{"compound": "LaPtIn4Ga2", "space_group": "P4/mmm, no. 123", "system": "under biaxial strain of +3% in the (001) plane", "method": "PBEsol", "volume [Å³/atom]": 23.0}
{"compound": "Co2Ag2Cu3", "space_group": "Cm, no. 8", "method": "PBEsol", "volume [Å³/atom]": 12.7}
{"compound": "Hf2NbSe2Te4", "space_group": "P3m1, no. 156", "system": "under biaxial strain of +4.5% in the (0001) plane", "method": "r2SCAN+D3(BJ)", "volume [Å³/atom]": 29.2}
{"compound": "Nb7Mo", "space_group": "P4/mmm, no. 123", "system": "under biaxial strain of +1.5% in the (110) plane", "method": "PET-MAD-S 1.6 (machine-learned potential)", "volume [Å³/atom]": 18.1}
{"compound": "Ca3LaTe4", "space_group": "Cmmm, no. 65", "method": "r2SCAN", "volume [Å³/atom]": 32.9}
{"compound": "PtAg3", "space_group": "Pm-3m, no. 221", "method": "PBEsol", "volume [Å³/atom]": 16.1}
{"compound": "Ga6C3N2", "space_group": "R-3m, no. 166", "method": "HSE06", "volume [Å³/atom]": 12.1}
{"compound": "Au2InGa2", "space_group": "P63/mmc, no. 194", "system": "+3% strain applied along the [0001] axis", "method": "PBEsol", "volume [Å³/atom]": 20.1}
{"compound": "Pt6GeSi2", "space_group": "Fmmm", "method": "r2SCAN", "volume [Å³/atom]": 15.9}
{"compound": "NbW2Al5", "space_group": "P4/mmm, no. 123", "method": "optB88-vdW", "volume [Å³/atom]": 15.7}
{"compound": "BaBi2", "space_group": "P21/m, no. 11", "method": "BEEF-vdW", "volume [Å³/atom]": 39.5}
{"compound": "In3Al2P2N2As", "space_group": "Pm, no. 6", "system": "+2% strain applied along the [001] axis", "method": "PET-OMat-S (machine-learned potential)", "volume [Å³/atom]": 20.2}